Simulation summary

Q: What does LDA give for AlPdScZn (F-43m)?
A: The electronic DOS in a window of about ±0.2 eV centered on the Fermi energy is 0.433 states/eV per atom and the average electron speed at the Fermi level is 5.420 10⁵ m/s.

Q: What does r²SCAN give for the (11-20) surface of Sc2Si3Y2 (P-6m2) (11.8 Å thick)?
A: The electronic DOS in a window of about ±0.2 eV centered on the Fermi energy is 0.632 states/eV per atom.

Task: estimate the PBEsol result for the (0001) surface of hcp copper (10.3 Å thick).
Answer: electronic DOS in a window of about ±0.2 eV centered on the Fermi energy 0.353 states/eV per atom

Task: estimate the PBE result for the (1 0 0) surface of AgAlCo4Ti2 (Cmmm) (12.1 Å thick).
Answer: electronic DOS in a window of about ±0.2 eV centered on the Fermi energy 0.606 states/eV per atom

Task: estimate the PBEsol result for Hf2Ag (I4/mmm).
Answer: electronic DOS in a window of about ±0.2 eV centered on the Fermi energy 0.422 states/eV per atom and average electron speed at the Fermi level 4.571 10⁵ m/s

Q: What does PBEsol give for the (10-10) surface of AgAl (R-3m) (5.9 Å thick)?
A: The electronic DOS in a window of about ±0.2 eV centered on the Fermi energy is 0.356 states/eV per atom.

Task: estimate the PBE result for the (1 1 0) surface of α-tungsten disilicide (11.3 Å thick).
Answer: electronic DOS in a window of about ±0.2 eV centered on the Fermi energy 0.476 states/eV per atom

Task: estimate the WC result for CuTa (R-3m).
Answer: electronic DOS in a window of about ±0.2 eV centered on the Fermi energy 0.764 states/eV per atom and average electron speed at the Fermi level 5.256 10⁵ m/s

Q: What does r²SCAN give for Pb4C3Ge (P3m1)?
A: The electronic DOS in a window of about ±0.2 eV centered on the Fermi energy is 0.217 states/eV per atom.

Q: What does PBEsol give for Pt (platinum)?
A: The electronic DOS in a window of about ±0.2 eV centered on the Fermi energy is 1.874 states/eV per atom and the average electron speed at the Fermi level is 4.134 10⁵ m/s.

Task: estimate the PBE result for beta-Hg (I4/mmm).
Answer: electronic DOS in a window of about ±0.2 eV centered on the Fermi energy 0.259 states/eV per atom and average electron speed at the Fermi level 11.83 10⁵ m/s

Q: What does RPBE give for Ni3Pt (C2/c)?
A: The electronic DOS in a window of about ±0.2 eV centered on the Fermi energy is 1.571 states/eV per atom, the spin polarisation of the electronic states near the Fermi level is -74.17 % and the maximum site-projected spin moment is 0.715 μB.

Q: What does PBEsol give for the (0 0 1) surface of FeMoSi2 (P2_1) (4.7 Å thick)?
A: The electronic DOS in a window of about ±0.2 eV centered on the Fermi energy is 0.907 states/eV per atom, the spin polarisation of the electronic states near the Fermi level is -31.95 % and the maximum site-projected spin moment is 1.786 μB.

Q: What does LDA give for the (10-10) surface of Ge2Pd6Si (P-62m) (11.6 Å thick)?
A: The electronic DOS in a window of about ±0.2 eV centered on the Fermi energy is 0.316 states/eV per atom.

Task: estimate the LDA result for a sheet of 1T-PtSe2 (P-3m1) (3 layers).
Answer: electronic DOS in a window of about ±0.2 eV centered on the Fermi energy 0.184 states/eV per atom

Task: estimate the PBE result for a thin (100)-oriented layer of CoAl (cobalt aluminide) (around 8 Å in thickness, indices relative to the ordered structure's axes, outermost Al exchanged for Ge).
Answer: electronic DOS in a window of about ±0.2 eV centered on the Fermi energy 0.942 states/eV per atom, spin polarisation of the electronic states near the Fermi level -24.62 % and maximum site-projected spin moment 1.218 μB